{"compound": "In3 O6 Sn1", "space_group": "R3", "method": "r2SCAN", "mass per unit volume [g/cm³]": 7.11, "decomposition energy (negative if stable) [meV atom⁻¹]": 114, "cohesive energy per atom [eV per atom]": 4.45, "DOS at the Fermi level [per eV per atom]": 0.09}
{"compound": "Ir(111) (Fm-3m) on top of TiO2(101) (P42/mnm)", "method": "r2SCAN+rVV10 with HSE06 band edges", "remark": "this method failed a lab check: a barrier's change between two metals on one substrate", "n-type Schottky barrier height [eV]": 1.04, "p-type Schottky barrier height [eV]": 2.34}
{"compound": "Ta1 W3", "space_group": "Fm-3m", "method": "r2SCAN", "formation energy per atom [eV per atom]": -0.1}
{"compound": "Pt2Ge(10-10) (P-62m) on top of BeS(100) (F-43m)", "method": "r2SCAN+rVV10", "shortest nearest-neighbor distance across the interface [angstrom]": 2.25, "interface dipole (ID) [eV]": 0.0102}
{"compound": "MgF2(101) (P42/mnm) on top of ZrO2(110) (P21/c)", "method": "r2SCAN+rVV10", "work of separation W_sep [J/m^2]": 1.23, "shortest nearest-neighbor distance across the interface [angstrom]": 1.95, "interface dipole (ID) [eV]": 0.732}
{"compound": "junction between Al0.5Ga0.5As0.875Sb0.125 and In0.5Ga0.5As0.625P0.375, (001) orientation, at the in-plane lattice constant of GaAs", "method": "HSE06 + spin-orbit coupling", "electron barrier from Al0.5Ga0.5As0.875Sb0.125 into In0.5Ga0.5As0.625P0.375 [eV]": -0.486, "hole barrier from Al0.5Ga0.5As0.875Sb0.125 into In0.5Ga0.5As0.625P0.375 [eV]": 0.00862, "theoretical Eg(Al0.5Ga0.5As0.875Sb0.125) [eV]": 1.66, "theoretical Eg(In0.5Ga0.5As0.625P0.375) [eV]": 1.18}
{"compound": "Ce(001)/ThO2(110) interface", "method": "r2SCAN+rVV10", "equilibrium interfacial distance d0 [angstrom]": 2.68}
{"compound": "BaF2(110) (Fm-3m)/Ag3AsS3(11-20) (R3c) junction", "method": "r2SCAN+rVV10 with HSE06 band edges", "hole barrier from BaF2 into Ag3AsS3 [eV]": -4.22, "electron barrier from Ag3AsS3 into BaF2 [eV]": 2.84}
{"compound": "P63/mmc BaAgSb(0001) on F-43m InP(111)B", "method": "r2SCAN+rVV10", "work of separation W_sep [J/m^2]": 1.27, "shortest nearest-neighbor distance across the interface [angstrom]": 2.85, "interface dipole (ID) [eV]": -2.94}
{"compound": "NbSe2(0001) (P63/mmc) on top of Re(0001) (P63/mmc)", "method": "r2SCAN+rVV10", "work of separation W_sep [J/m^2]": 2.01, "shortest nearest-neighbor distance across the interface [angstrom]": 2.54, "contact potential difference Φ(NbSe2) − Φ(Re) [eV]": 0.802}
{"compound": "P-3m1 Nd2O2Se(01-11) on Fm-3m SrSe(100)", "method": "r2SCAN+rVV10", "work of separation W_sep [J/m^2]": 0.479, "shortest nearest-neighbor distance across the interface [angstrom]": 2.60, "interface dipole (ID) [eV]": 0.302}
{"compound": "CuGaSe2(110) (I-42d)/CaSnO3(100) (Pnma) junction", "method": "r2SCAN+rVV10 with HSE06 band edges", "hole barrier from CuGaSe2 into CaSnO3 [eV]": 3.30, "electron barrier from CaSnO3 into CuGaSe2 [eV]": 0.454}